Computed values

DFT-r2SCAN predicts that monoclinic GaHf2Ge (space group P2_1/m, #11) has a bulk modulus B_0 of 138 GPa.

DFT-r2SCAN predicts that orthorhombic Ag3B5O9 (011) (space group P2_12_12_1, #19) has a γ_surf of 0.68 J/m².

DFT-r2SCAN gives tetragonal InCu2Th2 (space group P4/mbm, #127) a mass per unit volume of 10.32 g/cm³, a decomposition energy ΔE_d (compound minus competing phases) of -13 meV atom⁻¹, a cohesive energy of 4.72 eV per atom and a total density of states (TDOS) at E_F of 0.76 per eV per atom.

DFT-HSE06 gives orthorhombic Gd2CaO4 (space group Pnma, #62) a calculated smallest direct gap of 5.00 eV.

r2SCAN+rVV10 gives hexagonal Sc4SbS3 (space group P6_3/mmc, #194) an elongation ratio of the Wulff shape of 1.12, a flatness of the equilibrium crystal habit of 1, a Wulff-averaged surface energy of 1.099 J/m², a ΔE_f (5 nm particle) of -1.708 eV per atom and a particle sphericity from the Wulff construction of 0.95.

DFT-r2SCAN predicts that the (101) surface of Ba2BiF2 (space group I4/mmm) has a γ_surf of 0.36 J/m².

DFT-r2SCAN predicts that CaPdPb (space group Pnma) has a modulus of elasticity in shear of 20 GPa and a Young modulus of 55 GPa.

DFT-HSE06 predicts that rhombohedral SnPbTe2 (space group R-3m, #166) has a calculated smallest direct gap of 0.67 eV and a calculated band gap with SOC of 0.08 eV.